Simulation summary

compound & system & method & remark & result \\
\hline
amorphous In-Ga-Zn oxide (In:Ga:Zn = 2:3:1) & hydroxyl's O at interstitial H (charge -1; with two electrons trapped on metals) & r2SCAN ΔSCF & a learned potential made the glass; without the cell's charged background, about 0.2 eV higher per unit of positive charge; some sites may ionize in a larger cell; some sites aren't minima in HSE06; some sites include a lasting rearrangement of the glass; most sites are probably less stable than at charge +1 & ΔEB(O 1s) relative to the O average in the defect-free film (mean of the 3 sites coordinated to 3 In) 0.84 eV; O 1s XPS binding energy shift from the oxygen average of the defect-free film, mean of the 7 sites coordinated to 1 In and 1 Ga 0.64 eV; O 1s XPS binding energy shift from the oxygen average of the defect-free film, mean of the 3 sites coordinated to 1 In and 1 Zn 0.63 eV \\
interface model of monoclinic HfO2(001) on a-SiO2 & O atom (bonded to 2 Si at 1.61 Å with an angle of 158°; 2.6 Å from the defect's centre; 2.7 Å into the amorphous SiO2 from the interface) at interstitial H (charge -1; 3.1 Å into the amorphous SiO2 from the interface) in a stack & r2SCAN ΔSCF on HSE06 geometries & atoms' shifts narrowly missed their lab check; one small model of the interface & defect-induced shift in the O 1s binding energy of the same atom -0.24 eV \\
hydroxylated (001) surface of anatase TiO2 with 4.7 terminal OH groups per nm² & O atom (in Cl2HOTi; bonded to H and Ti, and to Ti of the surface) of the adsorbed product of the step O-TiCl3* + H2O → O-TiCl2(OH)* + HCl (earlier: TiCl4 binds at O-H and loses Cl as HCl), surface coverage 0.78 nm⁻² & HSE06 ΔSCF on r2SCAN+rVV10 geometries & not checked against measurements; the real surface's full reconstruction is left out; the product may have lower forms & ΔBE(O 1s) vs. gas-phase H2O (reference O bonded to 2 H) -2.44 eV \\
Mo(110)/m-HfO2(010)/Mo(110) (+5.6 O/nm²) & added O atom (bonded to 3 Hf at 2.07 to 2.11 Å; 3.8 Å into the monoclinic HfO2(010) from the electrode's outer plane) at interstitial O (3.8 Å into the monoclinic HfO2(010) from the electrode's outer plane) in a stack & LAK ΔSCF on r2SCAN geometries & atoms' shifts narrowly missed their lab check; one small model of the interface; includes a wider rearrangement of the stack; atoms move off their sites; the shift's zero is unsure by a few tenths of an eV & O 1s binding energy shift referenced to the average in defect-free monoclinic HfO2(010) at 3–5.5 Å from the metal -0.25 eV \\